HTeO3 (Pna21) was studied in HSE06, where its computed smallest valence-to-conduction band separation at the same k-point equals 3.99 eV, its computed band gap with SOC equals 3.95 eV and its computed SOC-corrected minimum direct gap equals 4.00 eV. Within r2SCAN+rVV10, C13H8BBr9N6Pd (P-1) is found to have a computed smallest valence-to-conduction band separation at the same k-point of 3.01 eV. Within r2SCAN, SrLi2KH5 (P4/mmm) is found to have a computed smallest valence-to-conduction band separation at the same k-point of 2.41 eV. Within r2SCAN+rVV10, Cs2(C6HO4Cl2)2(C6H2O4Cl2)·6H2O (P-1) is found to have a computed smallest valence-to-conduction band separation at the same k-point of 1.42 eV.